{"formula": "Co₃Al₂Sn₂", "sg": "#71", "xc": "r2SCAN", "E_f [eV atom⁻¹]": -0.13}
{"formula": "antifluorite Na2S", "sg": "Fm-3m", "xc": "HSE06", "calculated smallest direct band-gap energy E_g,dir [eV]": 3.61}
{"formula": "CrNbO4", "sg": "I41md", "xc": "r2SCAN+U", "average volume per atom [Å3/atom]": 10.9}
{"formula": "MgGa2HfN4", "sg": "I-42m", "xc": "r2SCAN", "crystal density [g/cm³]": 6.54, "decomposition energy ΔE_d (compound minus competing phases) [meV/atom]": 175, "crystal binding energy relative to isolated atoms [eV atom⁻¹]": 5.11}
{"formula": "(112) MnCo₄Ge₆ surface", "sg": "#121", "xc": "r2SCAN", "surface energy σ [J/m^2]": 1.32}
{"formula": "NH6PO4", "sg": "I-42d", "xc": "HSE06", "calculated smallest direct band-gap energy E_g,dir [eV]": 7.51, "experimental value": "optical gap = 6.8 eV (approximate one-photon absorption edge)"}
{"formula": "MgGa₂Te₄", "sg": "#82", "xc": "r2SCAN+rVV10", "E_f [eV atom⁻¹]": -0.57}
{"formula": "K₃Mg₂Cl₇", "sg": "#139", "xc": "r2SCAN", "crystal density [g/cm³]": 2.20, "decomposition energy ΔE_d (compound minus competing phases) [meV/atom]": 12, "crystal binding energy relative to isolated atoms [eV atom⁻¹]": 3.47}
{"formula": "PbBiSe2Br", "sg": "C2/m", "xc": "HSE06, with r2SCAN's spin-orbit correction", "calculated band gap E_g in the photovoltaic cell [eV]": 1.07}
{"formula": "Ba₅B₄TeO₁₄", "sg": "#128", "xc": "r2SCAN", "E_f [eV atom⁻¹]": -2.75}
{"formula": "ordered Hf₀.₅Zr₁.₅C", "sg": "#164", "xc": "r2SCAN", "average volume per atom [Å3/atom]": 17.1}
{"formula": "Nb₃GaSi", "sg": "#65", "xc": "r2SCAN", "calculated band gap E_g [eV]": 0.00}
{"formula": "V4C3", "sg": "Cmmm", "case": "(201) surface", "xc": "r2SCAN", "electron work function [eV]": 4.25}
{"formula": "Ti2AlC MAX phase", "sg": "P63/mmc", "xc": "r2SCAN+DMFT at 600 K with a fixed double counting", "percentage of magnetic-ion-derived states at the poorer edge of the DMFT gap E_g, reported as 0 if E_g is zero or set by a wide band [%]": 0.00}
{"formula": "ThSiTe", "sg": "I4/mmm", "case": "(001) surface", "xc": "r2SCAN+rVV10", "surface energy σ [J/m^2]": 0.38}
{"formula": "CaTe", "sg": "F-43m", "xc": "r2SCAN+rVV10", "bulk modulus K [GPa]": 28, "experimental value": "CaTe (rock-salt, Fm-3m): bulk modulus = 42 GPa"}
{"formula": "La₂Ni₃Sb₄", "sg": "#115", "xc": "the RPA on the bulk modulus (on r2SCAN's orbitals)", "B_RPA [GPa]": 97}
{"formula": "Sr₄Hf₃O₁₀", "sg": "#139", "xc": "r2SCAN", "average volume per atom [Å3/atom]": 14.5}
{"formula": "Fe6Ga", "sg": "C2/m", "xc": "r2SCAN", "largest local moment [μ_B]": 2.71, "saturation magnetization [T]": 2.13, "absolute spin polarisation at the Fermi level [%]": 32, "energy change from FM to the most stable non-FM ordering [meV per magnetic atom]": 108}
{"formula": "Th₂Al₃Si", "sg": "#25", "xc": "r2SCAN", "bulk modulus K [GPa]": 96}
{"formula": "LaSb₅O₉", "sg": "#8", "xc": "r2SCAN+rVV10", "average volume per atom [Å3/atom]": 16.1}
{"formula": "LiMnO4", "sg": "P21/c", "xc": "r2SCAN+rVV10", "magnetic moment [μ_B/atom]": 0.00}
{"formula": "CoPO₄", "sg": "#9", "xc": "r2SCAN+U+rVV10", "stabilization energy of the best altermagnetic state over the best non-altermagnetic state [meV per magnetic atom]": -4.7}
{"formula": "Na₃BiZn₂O₆", "sg": "#12", "xc": "the RPA on the volume (on PBEsol's orbitals)", "RPA equilibrium volume [Å3/atom]": 11.71}
{"formula": "BiSb", "sg": "#160", "xc": "rev-vdW-DF2", "magnetic moment [μ_B/atom]": 0.00}
{"formula": "Sr4V3O10", "sg": "I4/mmm", "xc": "r2SCAN", "modulus of elasticity in shear [GPa]": 97, "Young's modulus E [GPa]": 244}
{"formula": "GdCuO2", "sg": "R-3m", "xc": "r2SCAN+U", "bulk modulus K [GPa]": 121}
{"formula": "Pt₂CuSn", "sg": "#123", "xc": "r2SCAN", "crystal density [g/cm³]": 15.28, "decomposition energy ΔE_d (compound minus competing phases) [meV/atom]": 60, "crystal binding energy relative to isolated atoms [eV atom⁻¹]": 4.97, "DOS at E_F [per eV per atom]": 0.29}
{"formula": "ordered Hf₀.₂₅Ti₀.₇₅O₂", "sg": "#13", "xc": "HSE06", "calculated band gap E_g [eV]": 4.48}
{"formula": "FeInF6", "sg": "R-3", "case": "(2-1-13) surface", "xc": "r2SCAN+U", "ionization potential (IP) [eV]": 9.49}
{"formula": "Y₂CSe", "sg": "#194", "xc": "HSE06", "calculated band gap E_g [eV]": 0.51}
{"formula": "tetragonal BaWO₄", "xc": "r2SCAN+U", "E_f [eV atom⁻¹]": -2.81, "experimental value": "formation enthalpy = -407.7 kcal/mol (298 K)"}